DFT results

- Te (101̄0) [P3₁21]/As₂Te₃ (201) [C2/m]: r²SCAN+rVV10 with HSE06 band edges valence band lineup (film measured from the substrate) 0.360 eV, conduction band lineup (film measured from the substrate) 0.106 eV
- WTe₂/PtS₂ bilayer: r²SCAN+rVV10 areal binding energy 16.3 meV/Å², d_int 3.60 Å, interface dipole -0.209 eV
- GaSb (110) [F4̄3m]/Xe (110) [Fm3̄m]: r²SCAN+rVV10 with HSE06 band edges valence band lineup (film measured from the substrate) 3.77 eV, conduction band lineup (film measured from the substrate) -2.58 eV
- Cr on InAlP2(001): r2SCAN interfacial energy γ 1.04 J/m2